Compound & Symmetry & Method & Absorption of a small sphere in water (400 to 700 nm) [μm²/μm³] & Absorption of a small sphere in water (700 to 1350 nm) [μm²/μm³] \\
\hline
cubic TiIrCuZn & F-43m, #216 & r²SCAN & 11 & 6.7 \\
cubic CeNi$_4$Cd & F-43m, #216 & r²SCAN & 15 & 3.3 \\